| Formula | Space group | System | Theory | Remark | Result |
|---|---|---|---|---|---|
| HfO2 | Pca21 | Mg on Hf's site | DFT-HSE06 | - | distance from the Mg atom to its nearest neighbour, O (charge +1) 1.97 Å; displacement of the Mg atom from the lattice site (charge +1) 0.32 Å; distance from the Mg atom to its nearest neighbour, O (charge 0) 1.97 Å; displacement of the Mg atom from the lattice site (charge 0) 0.30 Å; distance from the Mg atom to its nearest neighbour, O (charge -2) 2.05 Å; displacement of the Mg atom from the lattice site (charge -2) 0.11 Å |
| rutile TiO2 | P42/mnm | magnesium-on-titanium substitution | DFT-r2SCAN | - | distance from the Mg atom to its nearest neighbour, O (charge 0) 1.92 Å; displacement of the Mg atom from the lattice site (charge 0) 0.22 Å |
| zinc indium gallium oxide (ZnInGaO4) | R3m | magnesium-on-gallium substitution | DD-RSH-CAM | - | distance from the Mg atom to its nearest neighbour, O (charge +1) 1.88 Å; displacement of the Mg atom from the lattice site (charge +1) 0.33 Å; distance from the Mg atom to its nearest neighbour, O (charge 0) 1.89 Å; displacement of the Mg atom from the lattice site (charge 0) 0.25 Å; distance from the Mg atom to its nearest neighbour, O (charge -1) 1.99 Å; displacement of the Mg atom from the lattice site (charge -1) 0.01 Å |
| α-Ga2O3 | R-3c | magnesium-on-gallium substitution | DFT-HSE06 | - | distance from the Mg atom to its nearest neighbour, O (charge +1) 1.91 Å; displacement of the Mg atom from the lattice site (charge +1) 0.23 Å; distance from the Mg atom to its nearest neighbour, O (charge -1) 2.00 Å; displacement of the Mg atom from the lattice site (charge -1) 0.02 Å |
| tungsten oxide (WO3) | P21/c | magnesium-on-tungsten substitution | DFT-HSE06 | this charge state isn't settled | distance from the Mg atom to its nearest neighbour, O (charge +1) 1.87 Å; displacement of the Mg atom from the lattice site (charge +1) 0.64 Å; distance from the Mg atom to its nearest neighbour, O (charge -1) 1.90 Å; displacement of the Mg atom from the lattice site (charge -1) 0.47 Å; distance from the Mg atom to its nearest neighbour, O (charge -4) 1.98 Å; displacement of the Mg atom from the lattice site (charge -4) 0.08 Å |
| hafnium zirconium oxide (HfZrO4) | P-1 | magnesium-on-zirconium substitution, an ordered alloy | DD-RSH-CAM | - | distance from the Mg atom to its nearest neighbour, O (charge +2) 1.98 Å; displacement of the Mg atom from the lattice site (charge +2) 0.39 Å; distance from the Mg atom to its nearest neighbour, O (charge +1) 1.98 Å; displacement of the Mg atom from the lattice site (charge +1) 0.38 Å; distance from the Mg atom to its nearest neighbour, O (charge 0) 2.05 Å; displacement of the Mg atom from the lattice site (charge 0) 0.25 Å |
| tetragonal PbTiO3 | P4mm | interstitial Mg | DD-RSH-CAM | - | distance from the Mg atom to its nearest neighbour, O (charge +2) 1.92 Å; distance from the Mg atom to its nearest neighbour, O (charge +1) 1.92 Å |
| tetragonal rutile SnO2 | - | magnesium-on-tin substitution | DD-RSH-CAM | this charge state isn't settled | distance from the Mg atom to its nearest neighbour, O (charge -2) 2.11 Å; displacement of the Mg atom from the lattice site (charge -2) 0.00 Å |
| ferroelectric LiTaO3 | R3c | magnesium-on-tantalum substitution | DFT-HSE06 | this charge state isn't settled | distance from the Mg atom to its nearest neighbour, O (charge -3) 2.05 Å; displacement of the Mg atom from the lattice site (charge -3) 0.10 Å |
| monoclinic ZrO2 | P21/c | Mg on Zr's site | DFT-r2SCAN | this charge state isn't settled | distance from the Mg atom to its nearest neighbour, O (charge +1) 2.03 Å; displacement of the Mg atom from the lattice site (charge +1) 0.43 Å |
| hafnon (HfSiO4) | - | magnesium-on-hafnium substitution | DFT-r2SCAN | - | distance from the Mg atom to its nearest neighbour, O (charge 0) 2.01 Å; displacement of the Mg atom from the lattice site (charge 0) 0.31 Å; distance from the Mg atom to its nearest neighbour, O (charge -1) 2.01 Å; displacement of the Mg atom from the lattice site (charge -1) 0.15 Å |
| hexagonal GeO2 | - | magnesium-on-germanium substitution | DFT-r2SCAN | this charge state isn't settled | distance from the Mg atom to its nearest neighbour, O (charge -2) 1.91 Å; displacement of the Mg atom from the lattice site (charge -2) 0.16 Å |
| α-BeO | - | magnesium interstitial | DFT-HSE06 | this charge state isn't settled | distance from the Mg atom to its nearest neighbour, O (charge -4) 1.89 Å |
| zinc oxide (ZnO) | - | magnesium interstitial | DD-RSH-CAM | - | distance from the Mg atom to its nearest neighbour, O (charge +2) 1.91 Å |
| sinoite (Si2ON2) | - | magnesium interstitial | DFT-HSE06 | this charge state isn't settled | distance from the Mg atom to its nearest neighbour, O (charge -2) 1.93 Å |
| α-TeO2 | - | magnesium-on-tellurium substitution | DD-RSH-CAM | - | distance from the Mg atom to its nearest neighbour, O (charge 0) 1.93 Å; displacement of the Mg atom from the lattice site (charge 0) 0.29 Å; distance from the Mg atom to its nearest neighbour, O (charge -2) 1.91 Å; displacement of the Mg atom from the lattice site (charge -2) 0.24 Å |